## rock-salt LiCl, +4.5% biaxial strain in the (110) plane, other dimensions held
DFT-r2SCAN results
static dielectric constant: 26.9
observed: unstrained LiCl (Fm-3m): static permittivity = 12 (table mostly at 300 K)

## HfTiO4 (Pmc2_1), +1.5% biaxial strain in the (100) plane
DFT-PBEsol results
remark: doubtful: two programs disagree under PBEsol
static dielectric constant: 15.4
observed: unstrained HfTiO4 (Pbcn): static permittivity = 33.3 (ceramic, quenched (high) form)

## GaAlAs2 (P3m1), on the lattice of GaAlP2
DFT-PBEsol results
remark: doubtful
static dielectric constant: 11.9

## hexagonal LiO
DFT-PBEsol results
static dielectric constant: 9.0

## ScInAlN3 (P3m1), on the lattice of ScInGaN3
DFT-PBEsol results
static dielectric constant: 40.1

## Ca2ZnN2 (I4/mmm), +1.6% biaxial strain in the (001) plane
DFT-PBEsol results
remark: doubtful
static dielectric constant: 16.6

## KAsF6 (R-3)
DFT-PBE results
static dielectric constant: 3.9

## BeHgS2 (R3m)
DFT-PBE results
remark: doubtful
static dielectric constant: 15.1

## RbAu3Se2 (P-3m1)
DFT-PBEsol results
static dielectric constant: 11.0

## zinc-blende AlP, at 6 GPa
DFT-PBEsol results
static dielectric constant: 10.2
observed: AlP (zincblende, F-43m) at ambient pressure: static permittivity = 9.8

## 2H-WSe2, at 3 GPa
PBE+D3(BJ) results
static dielectric constant: 14.1
observed: WSe2 (P63/mmc) at ambient pressure: static permittivity = 16 (in the basal plane)

## zinc-blende ZnSe (F-43m)
DFT-PBE results
remark: doubtful
static dielectric constant: 10.8
observed: static permittivity = 9.2 (300 K)

## LiHF2 (R-3m)
DFT-PBE results
remark: doubtful
static dielectric constant: 11.8

## CsBr (Pm-3m), on the lattice of CsCl
DFT-PBEsol results
static dielectric constant: 6.3
observed: unstrained CsBr (Pm-3m): static permittivity = 6.66 (290 K)

## K4ZnP2 (R-3m), +1.5% biaxial strain in the (0001) plane
DFT-PBEsol results
remark: doubtful
static dielectric constant: 8.8

## HfZrO4 (Cmmm), +0.8% uniaxial strain along [001]
DFT-PBEsol results
static dielectric constant: 31.3
observed: Hf0.5Zr0.5O2 (alloy, Pca21): static permittivity = 33.66 (at 100 kHz, 12 nm ALD ferroelectric film between TiN electrodes, annealed at 500 °C, from butterfly-shaped voltage sweep, capacitance-voltage)

## MgZnO2 (Pmc2_1), +2% uniaxial strain along [100]
DFT-r2SCAN results
static dielectric constant: 7.1

## HfSn3O8 (P2)
DFT-PBE results
static dielectric constant: 14.9

## wurtzite ZnS (P6_3mc), -3.6% biaxial strain in the (11-20) plane, other dimensions held
DFT-PBE results
static dielectric constant: 8.4
observed: unstrained ZnS (cubic, F-43m): static permittivity = 8.37 (single crystal, 298 K)

## γ-MgH2, -1% biaxial strain in the (001) plane
DFT-PBE results
static dielectric constant: 10.9

## Mg2GeSiO6 (R3)
DFT-PBEsol results
static dielectric constant: 10.4

## 2H-AlN
DFT-PBEsol results
static dielectric constant: 8.7
observed: static permittivity = 9

## alpha-LiGaO2 (R-3m), +1.2% uniaxial strain along [11-20]
DFT-PBEsol results
static dielectric constant: 16.6
observed: unstrained LiGaO2 (Pna21): static permittivity = 8.5 (for longitudinal-wave transducer element)

## LiBiO3 (R-3)
DFT-PBEsol results
static dielectric constant: 14.1

## cubic LaOF (F-43m)
DFT-PBEsol results
static dielectric constant: 15.8

## AgAlTe2 (I-42d)
DFT-r2SCAN results
static dielectric constant: 9.5

## Li2ZrF6 (P-31m), +1% biaxial strain in the (0001) plane
DFT-PBEsol results
static dielectric constant: 10.0

## Ge3Si3N8 (Imm2), +3% biaxial strain in the (001) plane, other dimensions held
DFT (LDA) results
static dielectric constant: 15.6

## Al4SbAs3 (P-43m)
PBEsol+D3(BJ) results
remark: doubtful
static dielectric constant: 12.2

## KLuS2 (R-3m), -3% biaxial strain in the (10-10) plane
DFT-r2SCAN results
static dielectric constant: 10.5

## PbF2 (Fm-3m)
DFT (LDA) results
static dielectric constant: 23.0
observed: static permittivity = 29 (fluorite, single crystal, 298 K)

## Li2SrSnS4 (I-42m)
DFT-PBEsol results
static dielectric constant: 10.7